DFT results

In4As3Sb (R3m) by HSEsol → computed E_gap 0.00 eV